Formula  Symmetry  Case  Theory  Transverse acoustic velocity vT in polycrystalline form [km s⁻¹]  Debye temperature derived from elastic moduli [K]
hexagonal Mn3Sn  P63/mmc  -  hybrid DFT (HSE06)  2.541  317.4
Mn2IrRu2PtAl2  P-4m2  on the lattice of Mn2IrCo2PtAl2  DFT (PBEsol)  3.255  465.1
Ga4AlInN6  R3  -  DFT (r2SCAN)  4.195  609.0
CoPt3  P4/nmm  -  DFT (PBEsol)  2.065  287.4
Sc4GeSe3  P2/c  -  PET-OMAD-S (machine-learned potential)  3.025  369.2
Li2MgSiS2Te2  C2  -  DFT (PBEsol)  2.026  233.9
Fe6IrSi  R-3m  in the unit cell of Fe6IrGa  DFT (PBEsol)  2.696  395.0
ZrPdSi  P63mc  -  DFT (PBEsol)  3.161  411.4
Ni7Cu2  P-31m  -  DFT (r2SCAN)  3.108  469.6
Y3Co7Ni2  R-3m  -  DFT (PBEsol)  2.490  347.2
TiMnIr6  P-6m2  -  DFT (PBEsol)  3.123  431.4
MoFe3B4  P-1  -  MACE-MPA-0 (machine-learned potential)  4.175  676.4
NbPt2  Immm  -  hybrid DFT (HSE06)  2.682  356.8
EuLi4P3  P4/mmm  -  DFT (r2SCAN)  3.423  435.0
Sr2Ta2O7  C2/m  -  DFT (PBEsol)  2.145  276.2
AlPO2Se2  P1  -  DFT (r2SCAN)  2.405  285.1